First-principles data

Hf2NiAsP (P63/mmc), (10-10) surface, 6.5 Å film
functional: r2SCAN+rVV10
density of states within about 0.2 eV of the Fermi level: 0.295 states/eV per atom

SrTe3 (P-42_1m)
functional: hybrid DFT (HSE06)
volume: 33.2 Å³/atom